Simulation summary

compound & space group & theory & static dielectric constant \\
\hline
SrNiH$_6$ & R$\bar{3}$m & DFT (r2SCAN) & 12.2 \\